Computed values

An O atom (of a hydroxyl; neighbours In at 2.15 Å (which has 5 O), In at 2.38 Å (4 O); H at 0.968 Å; 0.97 Å from the defect) at interstitial H (charge -1; as a hydroxyl; nearest metals In at 2.8 Å, In at 2.8 Å, In at 3.0 Å, In at 3.0 Å and In at 3.2 Å) in amorphous In-Ga oxide (In:Ga = 2:1) was studied in HSE06 on r2SCAN geometries (remark: such values missed their lab check; a learned potential made the glass; metals trap two of the electrons, and in HSE06 such forms are almost never as stable as charge +1; includes a lasting rearrangement of the glass), where its ¹⁷O quadrupolar coupling constant C_Q equals -6.55 MHz and its electric field gradient asymmetry parameter equals 0.51.